DFT results

At the PBEsol on r²SCAN geometries level, vacancy-mediated migration of Li in Ti2AlC (space group P63/mmc) (substituting for Al, as a complex with a vacant Al site) (remark: the same calculation in r2SCAN missed its lab check; a structure wasn't relaxed in its final electronic state) shows an activation energy of diffusion at a fixed vacancy concentration of 0.79 eV.

At the r²SCAN+rVV10//rev-vdW-DF2 level, Al(C2H5)3 adsorbed on the F-precovered (9.8 nm⁻²), Al/Ir-terminated IrAl(110) surface (slab cell with a surface area of 1.02 nm²) (remark: the same calculation in rev-vdW-DF2 missed its lab check on clean surfaces; the surface itself rearranges; an adsorbed state may be short-lived; it may split as it lands; the layer has a lower arrangement that the search missed; the search may have missed a lower arrangement of the layer; may include a further rebuilding of the surface) shows an adsorbate binding energy (negative = attractive) of -3.12 eV.